Calculated properties

At the PBEsol+U level, SrPbFeBiO$_6$ (F$\bar{4}$3m) (remark: not the ground state) shows a net moment of 0.50 μB per atom. According to HSE06, ErLuV2O8 (I-4) has a net moment of 0.25 μB per atom. According to LDA, Na$_2$MoBr$_6$ (R$\bar{3}$) (uniaxial strain ε = -4.5% along [11$\bar{2}$0]) has a net moment of 0.22 μB per atom. At the r2SCAN level, MnCuZn$_6$ (P4/mmm) shows a net moment of 0.43 μB per atom. At the PBEsol level, MnGa (Cmcm) (+3.6% shear strain between [100] and [010]) shows a net moment of 1.22 μB per atom. According to r2SCAN, Co2Pt3Cu (P4/mmm) has a net moment of 0.85 μB per atom. According to r2SCAN, Sc3Ti2GaCo6 (Immm) (remark: doubtful) has a net moment of 0.19 μB per atom. At the AM05 level, VNiIrPt (Pmmm) shows a net moment of 0.06 μB per atom. According to r2SCAN+D3(BJ), CuF3 (C2/m) (-2.4% biaxial strain in the (001) plane, other dimensions held) has a net moment of 0.50 μB per atom. At the LAK level, MoCuNi$_2$ (I4/mmm) (lattice fixed to that of MoPtNi$_2$) shows a net moment of 0.35 μB per atom. At the r2SCAN+D3(BJ)-ATM level, α-Sr2VO4 (I4/mmm) (+1.6% biaxial strain in the (100) plane) shows a net moment of 0.14 μB per atom. At the PBEsol+SOC level, ZrIrCoAl (F$\bar{4}$3m) shows a net moment of 0.25 μB per atom.